LAK run on PbGe9 [Imm2], uniaxial strain ∥ [100]: -4.5% finished: density of states within about 0.2 eV of the Fermi level = 0.062 states/eV per atom
PBE+D3(BJ) run on RbLaS2 [R-3m], uniaxial strain ∥ [0001]: -1.6% finished: calculated smallest direct gap = 2.696 eV
vdW-DF-C09 run on MnNiCl4 [Cmmm] (remark: doubtful: it includes the strain energy of another functional's geometry) finished: energy of formation = -0.98 eV/atom
PET-OMAD-S (machine-learned potential) run on ZnAlPS [R3m] finished: shear modulus (Hill average) = 39.58 GPa, Young's modulus (Hill average) = 101.6 GPa, elastic constant C11 = 137.5 GPa, elastic constant C12 = 51.32 GPa, elastic constant C13 = 43.43 GPa, elastic constant C33 = 151.2 GPa
PBE+D3(BJ) run on Ge3Si3N8 [R3], -1.2% equibiaxial strain in (0001) finished: calculated smallest direct gap = 3.193 eV
TPSS run on hexagonal close-packed Ir finished: density of states within about 0.2 eV of the Fermi level = 1.187 states/eV per atom
DFT-PBE run on SnPb [Fm-3m], constrained to the SnSb lattice finished: bulk modulus = 53 GPa
DFT (LDA) run on Sr2GaNbO6 [P4/mmm] (remark: doubtful) finished: mean electron mass = 0.40 m_e
LAK run on Sb4S3Te3, two-dimensional (2D) nanosheet, biaxial strain ε∥ = +0.5% (remark: doubtful) finished: ionization energy = 6.06 eV
SevenNet-l3i5+D3(BJ) (machine-learned potential) run on CdSnO2 [P4mm], at 2 GPa (remark: without LO-TO splitting) finished: top optical phonon = 432 cm-1
DFT-PBE run on TaNbC2 [P-6m2], uniaxial [11-20] strain of +3%, laterally clamped finished: calculated band gap = 0.00 eV
rigid-ion Morse (force field) run on cassiterite (SnO2), strained +2.4% in shear between [100] and [001] finished: lowest optical phonon at the zone centre (negative if imaginary) = 171.0 cm⁻¹